Computed values

formula	symmetry	system	functional	remark	result
monoclinic hafnium oxide	-	Cu–S defect pair (Cuᵢ–S_O), ground-state configuration in each charge state	DD-r2SCAN	not checked against measurements	transition level above valence band (+1/-1) 5.35 eV; pressure coefficient of the transition level's height above the valence band (+1/-1) 53 meV/GPa; pressure coefficient of the transition level's depth below the conduction band (+1/-1) -45 meV/GPa
bare NiAl(110)	-	ordered monolayer of the carboxylic acid C7H6O2 (R-COOH → RCOO* + ½ H2, R = phenyl), 3.46 molecules per nm², 2 per cell	rev-vdW-DF2	this kind of calculation missed its lab check; such changes were mostly too negative	change in work function on coating -1.90 eV
HfO₂ in the antipolar Pbca phase with Ca substituting on 3.12% of cation sites and O-site vacancies on 1.56% (compensating) plus 3.12% (uncompensated) of O sites	-	0 GPa, Hf₃₁CaO₆₁ quasirandom supercell, single configuration	r2SCAN+rVV10	not checked against measurements	energy relative to the polar Pca21 phase -15.5 meV per formula unit
hydroxylated anatase TiO2(001), with 4.7 terminal OH per nm²	-	recoil ejection of O from the surface, kick along the outward normal to the O atom, which has 2 O-Ti bonds to the surface and lies 1.62 Å below the highest atom, 1.28 nm² cell at 0 K	r2SCAN+rVV10 on r2SCAN geometries	not checked against measurements	frozen-atom removal energy (to take neutral O far away with every atom frozen) 8.91 eV
Zn_n cluster (n = 4) on silylated α-cristobalite SiO₂(101) (OSiMe3 coverage 2.4 nm⁻², OH coverage 2.4 nm⁻²)	-	most stable cluster geometry obtained, surface reaction not included	DFT-PBEsol	the same calculation in r2SCAN+rVV10 missed its lab check	energy per atom relative to the bulk metal 1.17 eV; binding energy per atom against free atoms (positive if bound) 0.41 eV; energy to split into adsorbed clusters of 2 and 2 atoms 1.06 eV
isolated Fe adatom on the bare MgO(100) surface	-	-	HSE06//r2SCAN+rVV10	the same calculation in r2SCAN+rVV10 missed its lab check on barriers	hopping diffusion barrier in the easiest direction 0.839 eV
hydroxylated hexagonal La2O3(0001), with 10.0 OH per nm²	-	band of the Hf-O stretch of OH bonded to Hf and La (one mode per cell) at the reacting site after the step O-H* + O-HfCl3* → (O)2HfCl2* + HCl (earlier: HfCl4 binds at O-H and loses Cl as HCl), 1.2 nm² cell	rev-vdW-DF2	not checked against measurements; one of several forms of this termination; the product may have lower forms	infrared intensity (per cell, field normal to the surface) 7.7 km/mol
wurtzite AlN	P63mc	Ni on Al's site, charge -2, 1 unpaired electron, no free-carrier scattering, 1e20 defects/cm³, averaged over directions	PBEsol (partly with r2SCAN force constants) + T-matrix and Boltzmann transport	the same calculation in r2SCAN missed its lab check on dopants that give free carriers; the defect's scattering is probably a little low; leaves out scattering by the defect's spin or reorientation; sensitive to a small gap between the defect's levels	lattice thermal conductivity at 300 K (free paths limited by boundaries to 20 nm) 25.8 W/(m K); lattice thermal conductivity at 300 K (free paths limited by boundaries to 100 nm) 49.4 W/(m K); lattice thermal conductivity at 300 K (free paths limited by boundaries to 1000 nm) 74.5 W/(m K)
Al3Ir	P63/mmc	free-standing 1.49 nm thick (11-20) film, 7 atomic layers, 300 K, current along [1-100]	PBEsol + non-self-consistent spin-orbit coupling on rescaled r2SCAN geometries	not checked against measurements	ballistic conductance per width 5.94 G₀/nm; ballistic conductance per cross-sectional area 0.308 ×10¹⁵ S/m²; ratio to the bulk's ballistic conductance per area 1.18; ratio to the bulk's conductivity (at the same constant relaxation time) 1.11
Hf(NMe2)4 adsorbed on bare 4H-SiC(11-20)	-	coverage 0.93 × 10¹⁴ cm⁻², molecular state	r2SCAN+rVV10	partly dissociated, with a bond stretched by over 18%	deformation energy of the surface 1.19 eV; deformation energy of the adsorbate 3.77 eV; interaction energy of the deformed adsorbate and surface -10.49 eV; nonlocal dispersion term of the adsorption energy -1.19 eV
amorphous SiO2 on amorphous InGaZnO4	-	O vacancy with added N (charge +5; 0.9 Å into the amorphous InGaZnO4 from the interface; nearest its centre are N at 0.0 Å, O at 1.2 Å and O at 1.3 Å) in a stack	PBEsol on HSE06 geometries	atoms' shifts narrowly missed their lab check; one small model of the interface; includes a wider rearrangement of the stack; an unsure alignment; atoms move off their sites	initial-state In 3d binding-energy shift caused by the defect (one atom 3.0 Å from the defect's centre) 0.73 eV; initial-state O 1s binding-energy shift caused by the defect (one atom 3.2 Å from the defect's centre) 0.60 eV; initial-state Ga 2p binding-energy shift caused by the defect (one atom 3.4 Å from the defect's centre) 0.65 eV; initial-state O 1s binding-energy shift caused by the defect (one atom 3.4 Å from the defect's centre, the lower in value of 2 sorts there) 0.59 eV; initial-state O 1s binding-energy shift caused by the defect (one atom 3.4 Å from the defect's centre, the higher in value of 2 sorts there) 0.89 eV; initial-state O 1s binding-energy shift caused by the defect (one atom 3.6 Å from the defect's centre) 0.55 eV
amorphous oxide with a metal composition of In:Ga:Zn = 3:2:1	-	O atom (bonded to 1 In, 2 Ga and 1 Zn at 1.93 to 2.38 Å), no defects, quench #4	LAK on r2SCAN geometries	such values missed their lab check; a learned potential made the glass	quadrupole coupling C_Q of ¹⁷O -1.12 MHz
the product complex of the gas-phase ligand exchange RhCl(CO)2 + BBr3 → RhBr(CO)2 + BBr2Cl	-	singlet	ωB97M-V//ωB97X-D3(BJ)	not checked against measurements	enthalpy at 298 K relative to the separated reactants -138.1 kJ/mol
cubic BN (F-43m) doped with Ge on 6.25% of the N sites (5.3×10²¹ cm⁻³)	-	neutral dopants in a periodic supercell, lattice constants fixed at the undoped r2SCAN values, -43m site symmetry, without SOC	HSE06 on r2SCAN geometries	not checked against measurements; another form is close in energy, and other methods may prefer it; its carriers are neither clearly free nor bound; the valence band edge is ill-defined	calculated mean energy of the second-lowest minority-spin impurity band in the gap (above the valence band edge) 2.47 eV; calculated bottom of the second-lowest minority-spin impurity band in the gap (above the valence band edge) 2.10 eV; calculated top of the second-lowest minority-spin impurity band in the gap (above the valence band edge) 2.85 eV; filling of the second-lowest minority-spin impurity band in the gap 23 %; share on Ge of the second-lowest minority-spin impurity band in the gap 34 %; share on Ge's neighbors of the second-lowest minority-spin impurity band in the gap 27 %
single Cl adatom on the adsorbate-free W-terminated WC(0001) face	-	-	transition-state theory on RPBE with r2SCAN+rVV10's prefactor	the same calculation in r2SCAN+rVV10 missed its lab check on barriers	rate per path of hopping in the easiest direction (25 °C) 3500 s⁻¹; rate per path of hopping in the easiest direction (100 °C) 260000 s⁻¹; rate per path of hopping in the easiest direction (250 °C) 3.6e+07 s⁻¹; rate per path of hopping in the easiest direction (400 °C) 5.4e+08 s⁻¹
atomic C adsorbate on the Al-terminated Al₃Ti (110) facet	-	1.4 C/nm², most stable site	rev-vdW-DF2	-	vibrational frequency of C in the fixed host (lowest of three modes) 428 cm⁻¹; vibrational frequency of C in the fixed host (middle of three modes) 525 cm⁻¹; vibrational frequency of C in the fixed host (highest of three modes) 540 cm⁻¹
alpha-alumina	-	F–Cl defect pair (FO–ClO), charge -1, spin 1/2, about C1 symmetry, nucleus: O with 4 Al at 1.79 to 2.02 Å, 2.67 Å from the atom with the most spin	DFT-HSE06	this charge is never the stable one	isotropic ¹⁷O hyperfine coupling a -93.8 MHz; axial ¹⁷O hyperfine coupling b (A∥ = a + 2b) -10.7 MHz; quadrupole coupling eQVzz/h of ¹⁷O 2.52 MHz; field-gradient asymmetry η 0.28; net spin on the atom (in its Voronoi cell) 0.079 electrons; net s spin on the atom (in its PAW sphere) 0.010 electrons
W(110) (clean surface)	-	Cl atom (bonded to Zr, and to W of the surface; one of 3 alike) of intact adsorbed ZrCl4, at a coverage of 0.88/nm²	r2SCAN ΔSCF on r2SCAN+rVV10 geometries	its lab check passed, but had no case like this; partly dissociated, with a bond stretched by over 18%	core-level Cl 2p3/2 binding energy (from the Fermi level, calibrated to one measured line) 198.91 eV
amorphous In-Zn oxide (In:Zn = 5:1)	-	H atom (neighbours In at 1.85 Å (which has 5 O), In at 1.88 Å (5 O); nearest O at 2.62 and 2.67 Å) at interstitial H (charge -1; as H on metal; nearest metals In at 1.9 Å, In at 1.9 Å, In at 3.1 Å, In at 3.3 Å and Zn at 3.4 Å)	HSE06 on r2SCAN geometries	such values missed their lab check, which had only other elements; a learned potential made the glass; usually not the lowest form at this charge	quadrupole coupling C_Q of ²H 0.068 MHz; field-gradient asymmetry η 0.21
parallel bilayer of GaSe-type AlSe in AbbA BccB stacking	-	stacking written from the bottom layer up, anion sites capitalized	rev-vdW-DF2	not checked against measurements; sensitive to the choice of valence shells	interlayer spacing between the facing atomic planes 3.271 Å
hydroxylated β-Ga₂O₃(010) surface with 5.8 terminal and 5.8 bridging OH groups per nm²	-	F atom (in F6Mo; bonded to Mo, and to Ga of the surface; accepting an H bond from O; one of 2 alike) of reacted MoF6 (split into F5MoO (with O from the slab, on Ga) and F (on Ga)), at a coverage of 0.73/nm²	r2SCAN on r2SCAN+rVV10 geometries	other products may be lower	Bader charge of F (ground state) -0.74 e; Bader charge of F (with the core hole, counting its charge) -0.04 e; adsorbate's gain of Bader electrons with the core hole (which overstates the charge transfer) 0.17; range of the initial-state F 1s shifts over the like atoms (highest less lowest) 0.15 eV
RuTi	Pm-3m	V_Ru–C complex	PBEsol on rescaled r2SCAN geometries	not checked against measurements	log10 of the vacancies per host atom needed to trap half of the C (100 °C) -14.3; log10 of the vacancies per host atom needed to trap half of the C (400 °C) -8.2; log10 of the vacancies per host atom needed to trap half of the C (800 °C) -5.4
MgZnO2 (Pmc21) with Si on 3.12% of the Mg sites (6.6×10²⁰ cm⁻³)	-	ordered alloy, periodic array of neutral dopants, at the undoped r2SCAN lattice, no spin-orbit coupling	DFT-r2SCAN	not checked against measurements	band velocity relative to the undoped band's (corrected for the array's band folding, at the Fermi surface) 1; spectral weight kept by the unfolded band (at the Fermi surface) 94 %; share of the band on Si (at the Fermi surface) 0.5 %; share of the band on the replaced atom before doping (at the Fermi surface) 0.3 %
isolated Cu adatom on Al(111) under 3% biaxial tensile strain	-	-	DFT-PBEsol	not checked against measurements	hopping diffusion barrier in the easiest direction 0.065 eV; barrier for exchange with a surface atom 0.149 eV